We ran r2SCAN on scandium diffusion via vacancies in nickel silicide NiSi (No. 62) (Ni-site species + V_Ni pair, cell setting with b < a < c) and found that its Bader charge on Sc at the saddle point is 1.45 e, its μ(Sc) at the transition state is 0 μB, its relaxation volume at the saddle point is 13.2 Å^3, its minimum Sc-Si distance at the transition state is 2.51 Å and its minimum Sc-Ni distance at the transition state is 2.65 Å.

We ran r2SCAN on scandium diffusion via vacancies in molybdenum phosphide MoP (No. 187) (replacing molybdenum, with a molybdenum-site vacancy as its partner) (remark: a structure wasn't relaxed in its final electronic state) and found that its Bader charge of Sc in the lowest-energy configuration is 1.53 e, its local magnetic moment on Sc in the most stable configuration is 0 μB, its defect relaxation volume in the ground state is 4.1 Å^3, its minimum Sc-P distance in the ground state is 2.54 Å and its minimum Sc-Mo distance in the ground state is 3.19 Å.